Calculated properties

Crystal, Symmetry, System, Method, Remark, Result
Li3Au, Fm-3m, -, PBEsol, -, elastic constant C44 28.86 GPa; Poisson's ratio (Hill average) 0.367
calcium nitride bromide (Ca2NBr), R-3m, -, HSE06@PBE, -, calculated smallest direct gap 3.751 eV
SnSi11, C2, -, r2SCAN, doubtful, mean electron effective mass 0.28 electron masses
HfSnSSe3, P3m1, +2% biaxial strain in the (0001) plane, TPSS, -, mean electron effective mass 0.42 electron masses
BeSiAs2, R3m, -, revTPSS, -, formation energy -0.15 eV per atom
Cs2MnCoI6, P-3m1, -, PBEsol, -, net magnetic moment 0.20 μB per atom
InGaAl2N4, P-42m, +2% uniaxial strain along [100], PBE, -, lattice constant c 4.560 Å; density 5.005 g/cm³; mean distance to the nearest neighbour 1.964 Å; shortest distance from Ga to its first shell of neighbours 1.997 Å; longest distance from Ga to its first shell of neighbours 1.997 Å; mean transverse strain -0.686 %
NbSiC2, P3m1, P3m1 order with 38% unlike pairs, PET-OMAD-S (machine-learned potential), -, elastic constant C44 36.65 GPa; highest zone-centre vibration of the computed cell 777.0 cm⁻¹; energy relative to the P3m1 order with 25% unlike pairs 46.84 meV/atom